First-principles data

trigonal Cu₆Br₅Cl (P31m) by PET-OMAD-S (machine-learned potential) -> ΔHf -0.3 eV atom⁻¹
ZrNbC2 (R-3m) by MACE-MPA-0 (machine-learned potential) -> ΔHf -0.7 eV atom⁻¹